Calculated properties

MgPt3 in Cmmm, Ag substituting for Pt (next to 4 Mg and 8 Pt), 2.78% Ag
functional: HISS
DOS within ~0.4 eV of EF: 0.463 states/eV per atom

ferroferric oxide in I4_1/amd
functional: BLYP
DOS within ~0.4 eV of EF: 0.969 states/eV per atom
DOS spin polarization near EF: -27.03 %
maximum local spin moment: 3.911 Bohr magnetons
expt.: Fe3O4 (Fd-3m): ordered moment = 4 μB (powder, for Fe, 298 K, A (tetrahedral) site, room temperature uncertain)

GaS3Se4Y8 in R-3m, iodine substitutional on selenium (I_Se) (site 2 of 2), 25% I
functional: r2SCAN
DOS within ~0.4 eV of EF: 0.330 states/eV per atom

AuInSn in F-43m, zinc substitutional on indium (Zn_In), 1 in 8
functional: SG4
remark: doubtful
DOS within ~0.4 eV of EF: 0.331 states/eV per atom

NiSi in Pmmn, Sn substituting for Si, 1 in 16
functional: HSE06
remark: doubtful: the cells may differ in a second way, such as a distortion that only some of them made, so their differences needn't come from the stated change
DOS within ~0.4 eV of EF: 0.228 states/eV per atom

Cu2ZnZr2 in P4/mbm, neutral zirconium-site vacancy (V_Zr), 30-atom cell
functional: HSE06
DOS within ~0.4 eV of EF: 0.725 states/eV per atom

CGe4Si in I-4m2
functional: TPSS
DOS within ~0.4 eV of EF: 0.101 states/eV per atom

Ba2Cu4SnSb3 in P-4m2
functional: HSE06
DOS within ~0.4 eV of EF: 0.269 states/eV per atom

Pt4SSe6Te in Cm
functional: r²SCAN+rVV10
remark: doubtful
DOS within ~0.4 eV of EF: 0.209 states/eV per atom

Bi2PdSn3Sr3 in P31m, neutral tin-on-bismuth antisite defect (Sn_Bi), 27-atom cell
functional: MS1
DOS within ~0.4 eV of EF: 0.449 states/eV per atom

L12 Fe3Ga, mercury substitutional on gallium (Hg_Ga), 12.5% Hg
functional: r²SCAN+rVV10
DOS within ~0.4 eV of EF: 0.498 states/eV per atom
DOS spin polarization near EF: -48.94 %
total magnetic moment per cell: 58.99 Bohr magnetons
maximum local spin moment: 2.651 Bohr magnetons

Co3NiCu4 in P3m1
functional: PBEsol
DOS within ~0.4 eV of EF: 0.952 states/eV per atom
DOS spin polarization near EF: -59.93 %
maximum local spin moment: 1.604 Bohr magnetons

Mo5TaW3 in Imm2
functional: r2SCAN
DOS within ~0.4 eV of EF: 0.445 states/eV per atom
energy of mixing ΔE_mix (reference states: TaW8 and TaMo8, both in space group I4/mmm): 1.585 meV/atom

CN4Nb4Ta in I4mm
functional: HSE06
remark: doubtful: the average over energy may be far from the value at the Fermi level itself, and can even change the other way
DOS within ~0.4 eV of EF: 0.305 states/eV per atom

Ba3GaZn3 in P-1, strontium substitutional on barium (Sr_Ba) (7-fold site), 1 in 12
functional: r²SCAN+SOC
DOS within ~0.4 eV of EF: 0.777 states/eV per atom

Au3Ni in P4/mmm
functional: vdW-DF-C09
DOS within ~0.4 eV of EF: 0.946 states/eV per atom

La4SbSe2Sn in P2/m, neutral antimony-on-selenium antisite defect (Sb_Se) (site 2 of 2), 32-atom cell
functional: LDA
DOS within ~0.4 eV of EF: 0.320 states/eV per atom

C2WY in Pnma, sulfur substitutional on carbon (S_C) (next to 2 W), 1 in 16
functional: r²SCAN+SOC
DOS within ~0.4 eV of EF: 0.297 states/eV per atom

AgIn3IrPdY3 in P3
functional: PBEsol
DOS within ~0.4 eV of EF: 0.560 states/eV per atom

AuInNi2 in P6mm
functional: HSE06
DOS within ~0.4 eV of EF: 0.441 states/eV per atom

CuPt7 in Fm-3m, rhenium substitutional on copper (Re_Cu), 1 in 4
functional: r²SCAN+SOC
remark: doubtful
DOS within ~0.4 eV of EF: 1.086 states/eV per atom

Ba2Cu6P3 in P-62m, Ca substituting for Ba, 1 in 6
functional: HSE06
DOS within ~0.4 eV of EF: 0.131 states/eV per atom

GeSi2Sn2 in C2/m, arsenic substitutional on germanium (As_Ge), 1 in 6
functional: rev-vdW-DF2
DOS within ~0.4 eV of EF: 0.294 states/eV per atom

SrRh2Sn2 in P4/nmm, neutral Rh-on-Sn antisite (4-fold site), 30-atom cell
functional: r²SCAN+D3(BJ)
DOS within ~0.4 eV of EF: 0.548 states/eV per atom

BaPdSr3 in Pm-3m, silver substitutional on palladium (Ag_Pd), 12.5% Ag
functional: AM05
DOS within ~0.4 eV of EF: 0.893 states/eV per atom

Ir2NpSi2 in P4/nmm, zinc substitutional on silicon (Zn_Si) (5-fold site), 25% Zn
functional: optB88-vdW
remark: not the ground state
DOS within ~0.4 eV of EF: 1.540 states/eV per atom
DOS spin polarization near EF: 63.62 %
total magnetic moment per cell: 7.417 Bohr magnetons
maximum local spin moment: 3.700 Bohr magnetons

CrHf4N3 in P6_3/mmc, carbon substitutional on nitrogen (C_N) (site 2 of 2), 16.7% C
functional: AM05
DOS within ~0.4 eV of EF: 0.441 states/eV per atom
DOS spin polarization near EF: 7.31 %
maximum local spin moment: 2.234 Bohr magnetons

Ca3N8Nb3Ta in R-3m
functional: r²SCAN+SOC
DOS within ~0.4 eV of EF: 0.243 states/eV per atom

CdPd6Pt2Zn3 in I4mm
functional: r2SCAN
DOS within ~0.4 eV of EF: 0.619 states/eV per atom
Voigt–Reuss–Hill shear modulus: 59.28 GPa
polycrystalline Young's modulus (Hill): 159.6 GPa
ν_VRH: 0.346
longitudinal wave speed cL in a polycrystal: 4.488 km/s
vt (polycrystal): 2.176 km/s

D022 InPd3, nickel substitutional on indium (Ni_In), 1 in 8
functional: r2SCAN
DOS within ~0.4 eV of EF: 0.646 states/eV per atom
DOS spin polarization near EF: -8.14 %
total magnetic moment per cell: 1.665 Bohr magnetons
maximum local spin moment: 1.301 Bohr magnetons

GeLaNRu2 in Cmcm
functional: PBEsol
DOS within ~0.4 eV of EF: 0.519 states/eV per atom

In6MgZr5 in P-1, neutral indium interstitial (In_i), 24-atom cell
functional: HSE06
DOS within ~0.4 eV of EF: 0.430 states/eV per atom